DFT results

At the PBEsol on HSE06 bands + SOC level, hexagonal RbAlPH [P63mc] shows an electron mobility at 300 K (mean over directions) of 91.01 cm²/(V s), an electron mobility at 300 K (in the basal plane) of 115.7 cm²/(V s), an electron mobility at 300 K (along c) of 41.69 cm²/(V s), a hole mobility at 300 K (mean over directions) of 15.57 cm²/(V s), a hole mobility at 300 K (in the basal plane) of 23.00 cm²/(V s) and a hole mobility at 300 K (along c) of 0.701 cm²/(V s).
According to PBEsol on HSE06 bands + SOC, cubic ZrRu2Si [Fm-3m] has an electron mobility at 300 K (mean over directions) of 58.41 cm²/(V s), an electron mobility at 300 K (along the stress) of 58.41 cm²/(V s) and an electron mobility at 300 K (across the stress, on average) of 58.41 cm²/(V s).